Simulation summary

Formula	Symmetry	System	Functional	Remark	Result	measured
alpha-Sr2VO4	-	P replacing O (next to 1 V), substitution level 1/20	DFT (PBEsol)	-	electronic DOS in a window of about ±0.4 eV centered on the Fermi energy 0.346 states/eV per atom; spin polarisation of the electronic states near the Fermi level 44.36 %; total magnetization of the cell 2.355 μB; largest local spin magnetic moment μ_spin 0.444 μB	-
orthorhombic Au2Al	Cmc2_1	-	DFT (PBEsol)	-	formation energy per atom -0.35 eV atom⁻¹	Au2Al (γ): formation enthalpy -104.7 kJ/mol
Mg2Au9	P-1	neutral Mg vacancy, 33-atom cell	r2SCAN meta-GGA	-	electronic DOS in a window of about ±0.4 eV centered on the Fermi energy 0.257 states/eV per atom	-
AuCu3-type YbSn3	-	-	BEEF-vdW	doubtful	electronic DOS in a window of about ±0.2 eV centered on the Fermi energy 0.267 states/eV per atom; average electron speed at the Fermi level 7.232 10⁵ m/s	-